First-principles data

C at the asymmetric 33.6° grain boundary (-2 -13 5)/(-3 -3 2) (Σ33) in bcc Mo, lowest arrangement found, 5.73 solute atoms per nm² by r2SCAN meta-GGA (remark: a lower structure may exist) => shortest C-Mo distance 2.02 Å, mean Bader charge of the C solute atoms -1.52 e, mean Voronoi volume of the C solute atoms 10.1 Å³